Calculated properties

Ca3PtZn3 in P-1, Hg_Zn defect (9-fold site), 1/12 substitution by r2SCAN -> density of states N(E) averaged over approximately EF ± 0.4 eV 0.564 states/eV per atom
Sc5CO5 in C2/m, Vac_O (q = 0) defect (site 3 of 3), periodic cell with 33 atoms by LDA -> density of states N(E) averaged over approximately EF ± 0.4 eV 0.213 states/eV per atom
Y2ZnSb4 in P-4m2, Vac_Sb (q = 0) defect (site 2 of 3), periodic cell with 28 atoms by r2SCAN -> density of states N(E) averaged over approximately EF ± 0.4 eV 0.320 states/eV per atom
Hf5Ta2C7 in P-1, Hf_Ta (q = 0) defect, periodic cell with 28 atoms by r2SCAN -> density of states N(E) averaged over approximately EF ± 0.4 eV 0.168 states/eV per atom